DFT results

Task: estimate the r²SCAN+rVV10 result for TaAsO4 (C2/m).
Answer: single-layer ionisation potential 6.76 eV, 1L electron affinity 2.72 eV, geometric thickness of one layer (without vdW radii) 4.13 angstrom, single-layer strain on separation from the parent crystal 0.0 %, bulk interlayer spacing 6.56 angstrom and shortest interatomic distance between layers 3.14 angstrom

Q: What does r²SCAN with HSE06 band edges give for a missing S atom (v_S) in orthorhombic Ge4SSe3 (Pmn21, no. 31) (growth conditions giving the lowest defect formation energy) (remark: further charges may be stable; By its imaginary polar vibration the perfect crystal would distort at 0 K, and these numbers are for the undistorted form)?
A: The formation energy at the VBM for charge state +2 is 0.92 eV, the formation energy at the VBM for charge state +1 is 0.91 eV and the formation energy at the VBM for charge state 0 is 0.83 eV.

Task: estimate the DFT-r2SCAN result for the (001) surface of Ca4GeN4 (P-1) (ending in Ca over CaN).
Answer: depth of empty surface states below the conduction band minimum 0.76 eV and azimuthally averaged tensile surface stress -0.5 N/m

Task: estimate the DFT-HSE06 result for the (011) surface of LaCuTeS (P21/c) (ending in Te over La, from the bulk band edges).
Answer: conduction band minimum below the vacuum level 3.25 eV